DFT results

Formula	Space group	System	Theory	Vacuum work function [eV]
(110)-oriented ZrTe$_{4}$ surface	P4/mcc, no. 124	-	r2SCAN+rVV10	4.6
(10-14)-oriented LiSnTe$_{2}$ surface	R-3m, no. 166	-	r2SCAN+rVV10	4.8
(10-17)-oriented Ca$_{2}$Pd$_{3}$Cu surface	R-3m, no. 166	-	r2SCAN+rVV10	3.3
(201)-oriented CaNi$_{3}$Al$_{2}$ surface	Cmmm, no. 65	no spin	r2SCAN	4.0